Simulation summary

Al5C3N (P63/mmc), +1% uniaxial strain along [0001] by DFT-PBEsol => mean transverse strain -0.164 %
NbWAl10 (R-3), +2% uniaxial strain along [0001] by DFT (r2SCAN) => mean transverse strain -0.462 %
tetragonal B2S2Te (I4_1md, #109), uniaxial strain ∥ [110]: -3.6% by DFT-PBE => mean transverse strain 0.783 %
HgCdSTe (P3m1), +0.75% uniaxial strain along [11-20] by DFT-PBEsol => mean transverse strain -0.277 %
alpha-trisilicon tetranitride, uniaxial strain ∥ [0001]: +2.4% by DFT-PBE => mean transverse strain -0.528 %
NbReS2Se2 (P-6m2), -1% uniaxial strain along [1-100] by r²SCAN+D3(BJ) => mean transverse strain 0.369 %
tetragonal CoNi6Cu (P4/mmm, #123), uniaxial strain ∥ [001]: +1.6% by DFT-PBEsol (remark: doubtful) => mean transverse strain -0.558 %
In2ScGaO6 (R3), -1.6% uniaxial strain along [11-20] by DFT-PBE => mean transverse strain 0.559 %